DFT results

CPb3 in P3m1 | DFT (r2SCAN) | DOS near E_F (about ±0.4 eV) 0.378 states/eV per atom
Mo6RuCu in Pm-3 | BLYP (remark: doubtful: it includes the strain energy of another functional's geometry) | formation energy from the elements 0.16 eV per atom